Simulation summary

With r2SCAN, we obtain for GdMo16O44 in R-3 a crystallographic density D_x of 4.26 g/cm³, an E_hull (compound itself excluded from the hull) of -5 meV atom⁻¹, a crystal binding energy relative to isolated atoms of 5.79 eV per atom and a D(E_F) of 0.16 per eV per atom.
Calculations on HfNbNi6 in P-6m2 with r2SCAN yield a crystallographic density D_x of 10.53 g/cm³, an E_hull (compound itself excluded from the hull) of 17 meV atom⁻¹, a crystal binding energy relative to isolated atoms of 5.46 eV per atom and a D(E_F) of 0.52 per eV per atom.
With r2SCAN, we obtain for orthorhombic MnFeP in Pnma a crystallographic density D_x of 6.78 g/cm³, an E_hull (compound itself excluded from the hull) of 36 meV atom⁻¹, a crystal binding energy relative to isolated atoms of 4.26 eV per atom and a D(E_F) of 0.19 per eV per atom.
With PBEsol, we obtain for Sc3GaO6 in Ia-3 a crystallographic density D_x of 4.41 g/cm³.
Calculations on ScCdSn in I4/mmm with r²SCAN+rVV10 yield a crystallographic density D_x of 6.78 g/cm³, an E_hull (compound itself excluded from the hull) of 27 meV atom⁻¹, a crystal binding energy relative to isolated atoms of 3.48 eV per atom and a D(E_F) of 0.28 per eV per atom.
With r²SCAN+rVV10, we obtain for Ga2Se5 in C2 a crystallographic density D_x of 5.03 g/cm³, an E_hull (compound itself excluded from the hull) of 29 meV atom⁻¹ and a crystal binding energy relative to isolated atoms of 3.26 eV per atom.
With r2SCAN, we obtain for Ba(O2)2 in C2/c a crystallographic density D_x of 4.63 g/cm³, an E_hull (compound itself excluded from the hull) of 58 meV atom⁻¹ and a crystal binding energy relative to isolated atoms of 3.89 eV per atom.
With r2SCAN, we obtain for HfTiZnN in P63mc a crystallographic density D_x of 8.86 g/cm³, an E_hull (compound itself excluded from the hull) of 123 meV atom⁻¹, a crystal binding energy relative to isolated atoms of 5.38 eV per atom and a D(E_F) of 0.41 per eV per atom.
Calculations on Ag2TiO3 in C2/c with r2SCAN yield a crystallographic density D_x of 6.48 g/cm³, an E_hull (compound itself excluded from the hull) of 9 meV atom⁻¹ and a crystal binding energy relative to isolated atoms of 4.88 eV per atom.
With r²SCAN+rVV10, we obtain for CaIn2Bi in P4/mmm a crystallographic density D_x of 7.24 g/cm³, an E_hull (compound itself excluded from the hull) of 38 meV atom⁻¹, a crystal binding energy relative to isolated atoms of 2.97 eV per atom and a D(E_F) of 0.38 per eV per atom.
With r2SCAN, we obtain for Ti6N5 in C2/m a crystallographic density D_x of 5.23 g/cm³, an E_hull (compound itself excluded from the hull) of -22 meV atom⁻¹, a crystal binding energy relative to isolated atoms of 6.59 eV per atom and a D(E_F) of 0.45 per eV per atom.
With r²SCAN+rVV10, we obtain for Ca6Pb5 in Immm a crystallographic density D_x of 6.15 g/cm³, an E_hull (compound itself excluded from the hull) of 47 meV atom⁻¹, a crystal binding energy relative to isolated atoms of 3.25 eV per atom and a D(E_F) of 0.42 per eV per atom.
With r2SCAN, we obtain for CuBe8Ge4Si3P16 in I-4 a crystallographic density D_x of 3.07 g/cm³, an E_hull (compound itself excluded from the hull) of 62 meV atom⁻¹, a crystal binding energy relative to isolated atoms of 4.00 eV per atom and a D(E_F) of 0.22 per eV per atom.
Measurements on Lu2O3 (Ia-3) find a density of 9.4 g/cm³ (powder). With r2SCAN, we obtain for cubic Lu2O3 a crystallographic density D_x of 9.51 g/cm³, an E_hull (compound itself excluded from the hull) of -601 meV atom⁻¹ and a crystal binding energy relative to isolated atoms of 7.30 eV per atom.
When CaSiF6 (phase not stated) is measured, the density is 2.66 g/cm³ (291 K). Calculations on CaSiF6 in R-3 with r2SCAN yield a crystallographic density D_x of 2.80 g/cm³, an E_hull (compound itself excluded from the hull) of -65 meV atom⁻¹ and a crystal binding energy relative to isolated atoms of 5.27 eV per atom.
With PBEsol, we obtain for TbNiGe2 in Cmcm a crystallographic density D_x of 8.72 g/cm³, an E_hull (compound itself excluded from the hull) of -17 meV atom⁻¹ and a D(E_F) of 0.41 per eV per atom.
Calculations on In2GeTe in I-42d with r²SCAN+rVV10 yield a crystallographic density D_x of 5.53 g/cm³, an E_hull (compound itself excluded from the hull) of 4 meV atom⁻¹ and a crystal binding energy relative to isolated atoms of 3.17 eV per atom.
With r²SCAN+U, we obtain for YFeGe2O7 in C2/m a crystallographic density D_x of 4.90 g/cm³ and an E_hull (compound itself excluded from the hull) of 24 meV atom⁻¹.
Calculations on double perovskite NaNdMnWO6 with r²SCAN+U yield a crystallographic density D_x of 6.76 g/cm³.
With r2SCAN, we obtain for Pb7SiO16 in Immm a crystallographic density D_x of 9.04 g/cm³, an E_hull (compound itself excluded from the hull) of 94 meV atom⁻¹ and a crystal binding energy relative to isolated atoms of 4.00 eV per atom.
With r2SCAN, we obtain for AgHg2InTe4 in I-42m a crystallographic density D_x of 6.77 g/cm³, an E_hull (compound itself excluded from the hull) of 0 meV atom⁻¹, a crystal binding energy relative to isolated atoms of 2.20 eV per atom and a D(E_F) of 0.00 per eV per atom.
With r2SCAN, we obtain for ScTi2Rh2 in I4/mmm a crystallographic density D_x of 6.35 g/cm³, an E_hull (compound itself excluded from the hull) of 222 meV atom⁻¹, a crystal binding energy relative to isolated atoms of 5.46 eV per atom and a D(E_F) of 1.11 per eV per atom.
Calculations on CaGa2B2O7 in Cmcm with r2SCAN yield a crystallographic density D_x of 3.94 g/cm³, an E_hull (compound itself excluded from the hull) of 30 meV atom⁻¹ and a crystal binding energy relative to isolated atoms of 5.89 eV per atom.
Calculations on Ba24Mn7GaO40 in I-4m2 with r²SCAN+U yield a crystallographic density D_x of 5.85 g/cm³ and an E_hull (compound itself excluded from the hull) of 34 meV atom⁻¹.
Calculations on SrCa2Ag in Cmcm with r2SCAN yield a crystallographic density D_x of 3.09 g/cm³, an E_hull (compound itself excluded from the hull) of 14 meV atom⁻¹, a crystal binding energy relative to isolated atoms of 2.37 eV per atom and a D(E_F) of 0.88 per eV per atom.
Calculations on C4S2F12 in P21/c with r²SCAN+rVV10 yield a crystallographic density D_x of 2.57 g/cm³, an E_hull (compound itself excluded from the hull) of 297 meV atom⁻¹ and a crystal binding energy relative to isolated atoms of 4.05 eV per atom.
In the lab, Pt3Si (Pnma) shows a density of 17.19 g/cm³ (β, CFe3 type). Calculations on Pt3Si in Pnma with PBEsol yield a crystallographic density D_x of 17.44 g/cm³, an E_hull (compound itself excluded from the hull) of 35 meV atom⁻¹ and a D(E_F) of 0.18 per eV per atom.
Calculations on SrCaLaBiO6 in Pc with r2SCAN yield a crystallographic density D_x of 6.37 g/cm³, an E_hull (compound itself excluded from the hull) of -24 meV atom⁻¹ and a crystal binding energy relative to isolated atoms of 5.34 eV per atom.
Calculations on CoSc16Ge15O56 in R-3m with r2SCAN yield a crystallographic density D_x of 5.19 g/cm³, an E_hull (compound itself excluded from the hull) of 3 meV atom⁻¹ and a crystal binding energy relative to isolated atoms of 6.00 eV per atom.
Calculations on Ca7LaAg16Te16 in P-3m1 with HSEsol yield a crystallographic density D_x of 6.46 g/cm³ and an E_hull (compound itself excluded from the hull) of 42 meV atom⁻¹.
Calculations on CeRh3B2 in P6/mmm with r2SCAN yield a crystallographic density D_x of 9.78 g/cm³, an E_hull (compound itself excluded from the hull) of -17 meV atom⁻¹, a crystal binding energy relative to isolated atoms of 6.21 eV per atom and a D(E_F) of 0.50 per eV per atom.
With r2SCAN, we obtain for K2Zr(BO3)2 in R-3m a crystallographic density D_x of 3.37 g/cm³, an E_hull (compound itself excluded from the hull) of -33 meV atom⁻¹ and a crystal binding energy relative to isolated atoms of 6.19 eV per atom.